First-principles data

DFT-HSE06 run on β-Ga2O3 (C2/m), N on O's site next to Sn on Ga's site, in its lowest form at each charge (remark: not checked against measurements) finished: relaxation volume (charge +1, Fermi level at the valence band top) = 8.3 Å³, relaxation volume (charge +1, Fermi level at the conduction band bottom) = 15.7 Å³
DFT-r2SCAN run on theta-Al2O3, complex of Hf replacing Al and Hf replacing Al (Hf_Al–Hf_Al), most stable configuration of each charge state (remark: not checked against measurements) finished: relaxation volume (charge +1, Fermi level at the valence band top) = 22.0 Å³, relaxation volume (charge +1, Fermi level at the conduction band bottom) = 29.2 Å³
DFT-r2SCAN run on α-quartz SiO2 (#154), complex of a Cu interstitial and C replacing O (Cu_i–C_O), most stable configuration of each charge state (remark: not checked against measurements) finished: relaxation volume (charge 0) = 25.3 Å³
DFT-r2SCAN run on wurtzite AlN (P63mc), Sc on Al's site next to a vacancy of Al, in its lowest form at each charge (remark: not checked against measurements) finished: relaxation volume (charge -3, Fermi level at the valence band top) = 12.0 Å³, relaxation volume (charge -3, Fermi level at the conduction band bottom) = -8.3 Å³, slope of the formation energy with tensile biaxial strain in the (001) plane (charge -3, Fermi level at the valence band top) = -756 meV/%, slope of the formation energy with tensile strain under uniaxial stress along [100] (charge -3, Fermi level at the valence band top, minimum over orientations) = -287 meV/%, slope of the formation energy with tensile strain under uniaxial stress along [100] (charge -3, Fermi level at the valence band top, maximum over orientations) = -261 meV/%
DD-r2SCAN run on cubic diamond (C), substitutional Fe (Fe_C), most stable configuration of each charge state finished: relaxation volume (charge 0) = 7.8 Å³, slope of the formation energy with tensile biaxial strain in the (001) plane (charge 0) = -407 meV/%, slope of the formation energy with tensile strain under uniaxial stress along [110] (charge 0) = -201 meV/%
DD-r2SCAN run on zinc-blende InP (F-43m), Cd on In's site next to a vacancy of P, in its lowest form at each charge finished: relaxation volume (charge 0) = -10.9 Å³, slope of the formation energy with tensile biaxial strain in the (001) plane (charge 0, minimum over orientations) = 24 meV/%, slope of the formation energy with tensile biaxial strain in the (001) plane (charge 0, maximum over orientations) = 85 meV/%, slope of the formation energy with tensile strain under uniaxial stress along [110] (charge 0, minimum over orientations) = 6 meV/%, slope of the formation energy with tensile strain under uniaxial stress along [110] (charge 0, maximum over orientations) = 78 meV/%
DFT-r2SCAN run on cubic WN (#221), Br interstitial migration, kick-out configuration with Br in place of N at the energy minimum, taken at the highest saddle for 3D migration, with 5 N and 2 W around Br (remark: rough, from a coarse k-mesh) finished: relaxation volume = 12.2 Å³
DFT-r2SCAN run on hexagonal GaN, complex of Ca replacing Ga and Be replacing Ga (Ca_Ga–Be_Ga), most stable configuration of each charge state (remark: the pair may not be bound; not checked against measurements) finished: relaxation volume (charge -2, Fermi level at the valence band top) = 4.5 Å³, relaxation volume (charge -2, Fermi level at the conduction band bottom) = -6.9 Å³, slope of the formation energy with tensile biaxial strain in the (001) plane (charge -2, Fermi level at the valence band top) = -76 meV/%, slope of the formation energy with tensile strain under uniaxial stress along [100] (charge -2, Fermi level at the valence band top, minimum over orientations) = -31 meV/%, slope of the formation energy with tensile strain under uniaxial stress along [100] (charge -2, Fermi level at the valence band top, maximum over orientations) = -15 meV/%
DFT-HSE06 run on monoclinic HfO2 (P21/c), Ba on Hf's site next to S on O's site, in its lowest form at each charge (remark: not checked against measurements) finished: relaxation volume (charge +2, Fermi level at the valence band top) = 20.1 Å³, relaxation volume (charge +2, Fermi level at the conduction band bottom) = 20.3 Å³, slope of the formation energy with tensile biaxial strain in the (001) plane (charge +2, Fermi level at the valence band top) = -431 meV/%, slope of the formation energy with tensile strain under uniaxial stress along [100] (charge +2, Fermi level at the valence band top) = -115 meV/%
DFT-r2SCAN run on cubic BN (#216), complex of O replacing N and C replacing B (O_N–C_B), most stable configuration of each charge state (remark: not checked against measurements) finished: relaxation volume (charge +1, Fermi level at the valence band top) = 1.3 Å³, relaxation volume (charge +1, Fermi level at the conduction band bottom) = 1.8 Å³, slope of the formation energy with tensile biaxial strain in the (001) plane (charge +1, Fermi level at the valence band top) = -49 meV/%, slope of the formation energy with tensile strain under uniaxial stress along [110] (charge +1, Fermi level at the valence band top, minimum over orientations) = -102 meV/%, slope of the formation energy with tensile strain under uniaxial stress along [110] (charge +1, Fermi level at the valence band top, maximum over orientations) = 53 meV/%
DFT-HSE06 run on HfZrO4 (#7), complex of Sr replacing Hf and N replacing O (Sr_Hf–N_O), alloy with ordered site occupancies, energetically preferred defect structure taken separately for each charge (remark: not checked against measurements) finished: relaxation volume (charge +2, Fermi level at the valence band top) = 18.3 Å³, relaxation volume (charge +2, Fermi level at the conduction band bottom) = 21.8 Å³
DD-r2SCAN run on diamond-cubic Ge (#227), complex of substitutional S and substitutional N (S_Ge–N_Ge), most stable configuration of each charge state finished: relaxation volume (charge +1, Fermi level at the valence band top) = -18.3 Å³, relaxation volume (charge +1, Fermi level at the conduction band bottom) = -10.5 Å³, slope of the formation energy with tensile biaxial strain in the (001) plane (charge +1, Fermi level at the valence band top) = 110 meV/%, slope of the formation energy with tensile strain under uniaxial stress along [110] (charge +1, Fermi level at the valence band top, minimum over orientations) = -24 meV/%, slope of the formation energy with tensile strain under uniaxial stress along [110] (charge +1, Fermi level at the valence band top, maximum over orientations) = 132 meV/%
DFT-r2SCAN run on monoclinic ZrO2, Co interstitial (Co_i), in the lowest-energy configuration along its migration path (remark: a rival form or path lies close; not checked against measurements) finished: relaxation volume (charge +3, Fermi level at the valence band top) = 6.6 Å³, relaxation volume (charge +3, Fermi level at the conduction band bottom) = 7.0 Å³
DD-r2SCAN run on diamond cubic Si (#227), complex of substitutional Pt and substitutional Al (Pt_Si–Al_Si), most stable configuration of each charge state finished: relaxation volume (charge 0) = 3.2 Å³, slope of the formation energy with tensile biaxial strain in the (001) plane (charge 0, minimum over orientations) = -65 meV/%, slope of the formation energy with tensile biaxial strain in the (001) plane (charge 0, maximum over orientations) = -6 meV/%, slope of the formation energy with tensile strain under uniaxial stress along [110] (charge 0, minimum over orientations) = -84 meV/%, slope of the formation energy with tensile strain under uniaxial stress along [110] (charge 0, maximum over orientations) = 23 meV/%
HSEsol run on 4H-SiC, complex of an O interstitial and Be replacing Si (O_i–Be_Si), most stable configuration of each charge state (remark: not checked against measurements) finished: relaxation volume (charge -1, Fermi level at the valence band top) = 8.0 Å³, relaxation volume (charge -1, Fermi level at the conduction band bottom) = 7.6 Å³, slope of the formation energy with tensile biaxial strain in the (001) plane (charge -1, Fermi level at the valence band top) = -174 meV/%, slope of the formation energy with tensile strain under uniaxial stress along [100] (charge -1, Fermi level at the valence band top, minimum over orientations) = -105 meV/%, slope of the formation energy with tensile strain under uniaxial stress along [100] (charge -1, Fermi level at the valence band top, maximum over orientations) = 4 meV/%
DD-r2SCAN run on zinc-blende GaAs (#216), complex of C replacing As and antisite As on the Ga sublattice (C_As–As_Ga), most stable configuration of each charge state finished: relaxation volume (charge 0) = -20.1 Å³, slope of the formation energy with tensile biaxial strain in the (001) plane (charge 0) = 107 meV/%, slope of the formation energy with tensile strain under uniaxial stress along [110] (charge 0) = 53 meV/%